First-principles data

Task: estimate the DFT (PBEsol) result for a (11-20)-oriented ordered Sc0.5Al0.5N surface (P3m1) (6.6 Å slab).
Answer: electron affinity 2.21 eV

Q: What does DFT (PBEsol) give for a (0 0 1)-oriented cotunnite-type MnF2 surface (Pnma) (13.7 Å slab) (remark: not the ground state)?
A: The electron affinity is 3.87 eV.

Q: What does DFT (PBEsol) give for a (10-10)-oriented Zn6S5Se surface (P31m) (11.4 Å slab)?
A: The electron affinity is 3.62 eV.

Q: What does HSE06+D3 give for a 2D form of AsSe2 (C2) (1-layer-thick film)?
A: The electron affinity is 3.19 eV.

Task: estimate the r2SCAN+rVV10 result for a (0 1 0)-oriented Mn2ZrWO8 surface (Cmmm) (10.5 Å slab) (remark: not the ground state).
Answer: electron affinity 5.68 eV

Q: What does PBEsol+D3(BJ) give for a sheet of SrS2O6 (R3) (1 layer)?
A: The electron affinity is 2.12 eV.

Task: estimate the hybrid DFT (HSE06) result for a (0 1 0)-oriented In3GaN2As2 surface (Cm) (5.7 Å slab).
Answer: electron affinity 4.20 eV

Q: What does DFT (PBEsol) give for a (1 0 0)-oriented CsKS surface (P4/nmm) (10.1 Å slab)?
A: The electron affinity is 1.11 eV.

Q: What does DFT (PBEsol) give for the (001) surface of PbTe2 (Pnnm) (4.7 Å film)?
A: The electron affinity is 3.69 eV.

Task: estimate the DFT (PBEsol) result for a (1 0 0)-oriented RbMoPO5Cl surface (P4/nmm) (6.5 Å slab).
Answer: electron affinity 3.73 eV

Q: What does DFT-LDA give for a (1 0 0)-oriented ordered Mg0.5Zn0.5Te surface (Pna2_1) (11.4 Å slab)?
A: The electron affinity is 3.79 eV.

Q: What does DFT (PBEsol) give for a slab cut parallel to the (100) plane of SrTiN2 (thickness ~10 Å, Hf replacing the outermost Ti atoms)?
A: The electron affinity is 1.99 eV.